Calculated properties

According to r2SCAN meta-GGA, a Si dangling bond (backed by three Si) near the interface of HfO2/SiO2 on Si(001) (model 2) (0.6 Å into the Si from interface 1, the upper (001) face of Si against SiO2, total charge 0, reaction: Si• + H2 → Si-H + H) (remark: one path at one site in one model; the same calculation in HSE06 missed its lab check) has a barrier for the forward reaction of 1.17 eV. According to HISS, regular O site near the interface between amorphous In2O3 and amorphous HfO2 on top of it (0.6 Å into the amorphous In2O3 from interface 1, total charge +1, reaction: O-H → H on another O, sought towards the channel's middle) (remark: one path at one site in one model; not checked against measurements) has a barrier for the forward reaction of 0.48 eV, an Ea,rev of 0.64 eV and a reaction energy, ΔE of -0.16 eV. According to LC-ωPBE, a Si dangling bond with mixed back-bonding (two C, one N) near nitrided-SiO2-covered 4H-SiC(11-20) (0.6 Å into the 4H-SiC from interface 2, total charge 0, reaction: Si• + H2 → Si-H + H) (remark: one path at one site in one model; a doubtful saddle; no saddle lies above both ends; the same calculation in HSE06 missed its lab check) has a barrier for the forward reaction of 0.40 eV. At the HSE06 hybrid DFT level, a Ga dangling bond back-bonded to three N atoms near the Al2O3/Al0.25Ga0.75N(0001) interface (0.9 Å into the Al0.25Ga0.75N from interface 1, the Ga face, (0001), of Al0.25Ga0.75N against Al2O3, total charge +1, reaction: Ga-H + H on an anion → bare Ga + H2) (remark: one path at one site in one model; not checked against measurements) shows a barrier for the forward reaction of 0.13 eV, an Ea,rev of 0.22 eV and a reaction energy, ΔE of -0.10 eV.